Computed values

At the RPBE//rev-vdW-DF2 level, adsorbed N2H4 on Mo(110) (cyclopentadienyl precoverage 2.3 nm⁻²) (A = 1.75 nm²) (remark: the same calculation in rev-vdW-DF2 missed its lab check on clean surfaces; the clean surface's cell may differ in width) shows a coverage-induced change in adsorption energy from the clean surface (positive if weaker) of 0.75 eV.
According to RPBE//rev-vdW-DF2, Ti(CH3CH(CH3)O)4 adsorbed on Si-terminated C54-TiSi2(111) precovered with 8.8 Si per nm² (A = 1.82 nm²) (remark: the same calculation in rev-vdW-DF2 missed its lab check on clean surfaces; the search may have missed a lower arrangement of the layer; it binds differently on the clean surface) has a coverage-induced change in adsorption energy from the clean surface (positive if weaker) of -0.34 eV.
According to RPBE//rev-vdW-DF2, Ru(tmm)(CO)3 adsorbed on Ru(0001) precovered with 1.9 tmm per nm² (1.59 nm² cell, tmm: trimethylenemethane) (remark: the same calculation in rev-vdW-DF2 missed its lab check on clean surfaces; an adsorbed state may be short-lived) has a coverage-induced change in adsorption energy from the clean surface (positive if weaker) of 0.92 eV.
According to rev-vdW-DF2, MoF6 on the Si-precovered (16.9 atoms nm⁻²), Si-terminated tetragonal MoSi2(112) surface (A = 1.24 nm²) (remark: this method missed its lab check on clean surfaces; the layer rearranges into a lower form than its reference; a ligand has nearly left the adsorbed molecule; the layer has a lower arrangement that the search missed) has a coverage-induced change in adsorption energy from the clean surface (positive if weaker) of 0.20 eV.
At the r2SCAN+rVV10//rev-vdW-DF2 level, Cu(acac)2 adsorbed on Al-terminated θ-CuAl2(001) precovered with 2.7 CH3CH(CH2)CH3 per nm² (1.83 nm² cell, acac: acetylacetonate) (remark: the same calculation in rev-vdW-DF2 missed its lab check on clean surfaces; the surface itself rearranges; it may split as it lands; a bond is so stretched that an adsorbate may be little more than its pieces; the search may have missed a lower arrangement of the layer) shows a coverage-induced change in adsorption energy from the clean surface (positive if weaker) of 0.30 eV.
At the optB88-vdW//rev-vdW-DF2 level, Ir(EtCp)(chd) adsorbed on Ir(211) precovered with 1.6 (EtCp) per nm² (1.82 nm² cell, chd: 1,3-cyclohexadiene) (remark: the same calculation in rev-vdW-DF2 missed its lab check on clean surfaces; it binds differently on the clean surface) shows a coverage-induced change in adsorption energy from the clean surface (positive if weaker) of 1.93 eV.
At the r2SCAN+rVV10//rev-vdW-DF2 level, Ni(dmap)2 adsorbed on Ni-terminated δ-Ni2Si(100) (axes b < a < c) precovered with 5.1 I per nm² (1.57 nm² cell, dmap: 1-dimethylamino-2-propoxide) (remark: the same calculation in rev-vdW-DF2 missed its lab check on clean surfaces; it binds differently on the clean surface) shows a coverage-induced change in adsorption energy from the clean surface (positive if weaker) of 1.74 eV.
At the rev-vdW-DF2 level, Me-amd adsorbed on Al/Ni-terminated NiAl(110) precovered with 4.9 CN per nm² (1.64 nm² cell, Me-amd: N,N'-dimethylacetamidinate) (remark: this method missed its lab check on clean surfaces; the clean surface's cell may differ in width) shows a coverage-induced change in adsorption energy from the clean surface (positive if weaker) of -0.40 eV.
At the RPBE//rev-vdW-DF2 level, OH(ad) on a Rh(111) slab preloaded with 1.9 acac ligands per nm² (1.57 nm² cell, acac: acetylacetonate) (remark: the same calculation in rev-vdW-DF2 missed its lab check on clean surfaces; the clean surface's cell may differ in width) shows a coverage-induced change in adsorption energy from the clean surface (positive if weaker) of -0.10 eV.
According to r2SCAN+rVV10//rev-vdW-DF2, atomic H adsorbed on Ni/Si-terminated NiSi(111) precovered with 2.6 H per nm² (1.54 nm² cell) (remark: the same calculation in rev-vdW-DF2 missed its lab check on clean surfaces; the layer rearranges into a higher form than its reference, and a lower one may exist; the clean surface's cell may differ in width) has a coverage-induced change in adsorption energy from the clean surface (positive if weaker) of 0.43 eV.